DFT results

Formula & System & Method & Remark & Result \\
\hline
O-site Cl dopant in amorphous InGaZnO (In/Ga/Zn = 10/1/1) & Fermi level at the conduction band minimum, against ½Cl2 and ½O2 & DD-PBE0 & a learned potential made the glass; not checked against measurements; some sites trap no further electrons & SD of E$_{form}$ over sites (charge state +1) 0.65 eV \\
vapor-phase ligand metathesis of BCl$_3$ with SiH(CH$_3$)$_3$ giving BHCl$_2$ and SiCl(CH$_3$)$_3$ & - & ωB97X-D3(BJ) & - & d(B–H) of the new bond in the first product 1.19 angstrom; first-product Mayer bond order for the newly created B–H bond 0.98; q_B (Hirshfeld, product 1) 0.16 e; Si-Cl bond length in the second product (bond formed by the reaction) 2.08 angstrom; Mayer bond order of the second product's new silicon–chlorine bond 1.09; charge on the silicon centre in the second product by Hirshfeld partitioning 0.39 e \\
SrTiO$_3$ (perovskite) & (110) film clamped to the lattice of CaRuO3, space group Imma, pseudocubic axes a ≤ b, single domain at 0 K and fixed strain & LDA & the same calculation in r2SCAN+rVV10 missed its lab check; functionals disagree over twofold along one direction; functionals disagree on whether it's polar; omits the quantum motion that keeps real SrTiO3 non-polar & smallest principal static dielectric constant ε$_s$,min 96.2; intermediate principal value of the static permittivity tensor 422; ε$_{static}$ (largest eigenvalue) 437 \\
adsorbed CH$_3$CCH on Al/Ir-terminated IrAl(110) & - & r2SCAN+rVV10//rev-vdW-DF2 & the same calculation in rev-vdW-DF2 missed its lab check & surface binding energy of the adsorbate, E$_b$ (negative if bound) -3.02 eV; ΔE$_f$ [CH$_4$(g)/H$_2$(g) reference] 2.29 eV \\